rVV10 gives a Ga substitutional on Sn in cubic Ba2O6SnZr (Fm-3m) (1/4 substitution) (remark: doubtful) a cell spin magnetic moment of 0.330 μB and a largest on-site spin moment of 0.027 μB.

optB88-vdW gives Y3MnAlPS6 (P1) (close pair) (remark: not the ground state; doubtful: the moment doesn't fit the electron count, so bands are partly filled on this k-mesh) a cell spin magnetic moment of 7.505 μB and a largest on-site spin moment of 3.565 μB.

vdW-DF2 gives a neutral Ti-site vacancy in monoclinic Al2Cl8Ti (C2/c) (44-atom simulation cell) a cell spin magnetic moment of 4 μB and a largest on-site spin moment of 1.524 μB.

PBEsol predicts that a Pb substitutional on Nb in trigonal Mg3Nb6O11 (P-3m1) (1/12 substitution) (remark: doubtful: the moment doesn't fit the electron count, so bands are partly filled on this k-mesh) has a cell spin magnetic moment of 0.539 μB and a largest on-site spin moment of 0.057 μB.